Simulation summary

r2SCAN+SOC run on SrVHO2 in P4/mmm finished: magnetocrystalline anisotropy K = -0.37 MJ/m³, MAE = -0.13 meV per magnetic atom
r2SCAN+SOC run on FePt3 in Pmmm finished: magnetocrystalline anisotropy K = 0.20 MJ/m³, MAE = 0.073 meV per magnetic atom [experiment: FePt3 (chemically disordered, Fm-3m): magnetic anisotropy constant = 0.006 MJ/m³ (film, uniaxial Ku, disordered by ion irradiation)]
r2SCAN+SOC run on CrNi14Zn in P4/mmm finished: magnetocrystalline anisotropy K = 0.058 MJ/m³, MAE = 0.0048 meV per magnetic atom
r2SCAN+SOC run on VCr3Al2 in P4mm finished: magnetocrystalline anisotropy K = 0.11 MJ/m³, MAE = 0.014 meV per magnetic atom